First-principles data

(101) surface of α-cristobalite SiO2 with 4.9 Q³ silanols per nm², reaction O-Si(OH)(OEt)2* + H2O → O-Si(OH)2(OEt)* + EtOH (co-reactant's ligand exchange; following O-H* + Si(OEt)4 → O-Si(OEt)3* + EtOH and then O-Si(OEt)3* + H2O → O-Si(OH)(OEt)2* + EtOH; the grafted Si is bonded to one O of the surface), simulation cell of area 1.63 nm² by transition-state theory on RPBE//r2SCAN+rVV10 (remark: r2SCAN+rVV10 missed its lab check on barriers; a higher saddle may lie on the way) → log10(r/s⁻¹) per free site from the gas at 1 Torr and 100 °C -13.0, log10(r/s⁻¹) per free site from the gas at 1 Torr and 200 °C -10.1, log10(r/s⁻¹) per free site from the gas at 1 Torr and 300 °C -8.2, log10(r/s⁻¹) per free site from the gas at 1 Torr and 400 °C -6.8, lg(k/s⁻¹) for passage over the barrier from the adsorbed state at 100 °C -4.9, lg(k/s⁻¹) for passage over the barrier from the adsorbed state at 200 °C -1.4